The O atom (of those within 4 Å) whose 1s level changes most at an O vacancy holding one H (charge +1) in amorphous 2:1:1 indium-gallium-zinc oxide was studied in DFT-r2SCAN (remark: such values missed their lab check; a learned potential made the glass; some sites include a lasting rearrangement of the glass), where its mean magnitude of the ¹⁷O quadrupolar coupling constant C_Q over the 5 sites coordinated by 3 In and 1 Ga equals 2.25 MHz.
The O atom (of those within 4 Å) whose 1s level changes most at an O vacancy holding two H (charge 0) in amorphous In-Ga oxide (In:Ga = 1:5) was studied in LAK on r²SCAN geometries (remark: such values missed their lab check; a learned potential made the glass; some sites include a lasting rearrangement of the glass), where its absolute value of C_Q(¹⁷O), averaged over 8 sites equals 3.58 MHz, its ¹⁷O NMR quadrupolar coupling magnitude abs(C_Q), lowest of 8 sites equals 1.70 MHz, its maximum absolute nuclear quadrupole coupling constant C_Q of oxygen-17 among 8 sites equals 5.10 MHz and its ¹⁷O C_Q magnitude std. dev. (1σ, 8 sites) equals 1.38 MHz.
The O atom (of those within 4 Å) whose 1s level changes most at an O vacancy holding two H (charge 0) in amorphous 1:2:1 indium-gallium-zinc oxide was studied in DFT-r2SCAN (remark: such values missed their lab check; a learned potential made the glass; some sites include a lasting rearrangement of the glass), where its absolute value of C_Q(¹⁷O), averaged over 8 sites equals 4.04 MHz, its ¹⁷O NMR quadrupolar coupling magnitude abs(C_Q), lowest of 8 sites equals 1.95 MHz, its maximum absolute nuclear quadrupole coupling constant C_Q of oxygen-17 among 8 sites equals 5.90 MHz and its ¹⁷O C_Q magnitude std. dev. (1σ, 8 sites) equals 1.50 MHz.
The O atom (of those within 4 Å) whose 1s level changes most at an O vacancy holding one H (charge -1; with two electrons trapped on metals) in amorphous 3:1:2 indium-gallium-zinc oxide was studied in DFT-r2SCAN (remark: such values missed their lab check; a learned potential made the glass; most sites may ionize in a larger cell; some sites aren't minima in HSE06; some sites include a lasting rearrangement of the glass; most sites are probably less stable than at charge +1), where its mean magnitude of the ¹⁷O quadrupolar coupling constant C_Q over the 3 sites coordinated by 2 In and 1 Zn equals 4.87 MHz.